{"compound": "Ru(CH3)(CO) adsorbate on Ru(0001)", "method": "rev-vdW-DF2", "remark": "this method missed its lab check; some starts fell apart, so it may be short-lived", "formation energy (against Ru(s), CH4(g), H2O(g) and H2(g)) [eV]": 2.24}
{"compound": "beta-Si3N4", "space_group": "P63/m", "system": "Os on Si's site, net spin 1 μB at charge -1 and 0 μB at charge -2, in a metastable form at charge -1", "method": "HSE06", "remark": "one charge is never the lowest (negative U); the spin is unsure; from an extrapolated curve; such barriers missed their lab check, and real ones can be far lower", "classical capture barrier from the configuration-coordinate curves (hole capture at charge -2) [eV]": 0.72}